Computed values

crystal; space group; theory; n(In 5p) per atom summed over filled states; centroid of the occupied In 5p PDOS (EF = 0) [eV]
Tm4RhIn; F-43m; DFT-r2SCAN; 2.4; -2.35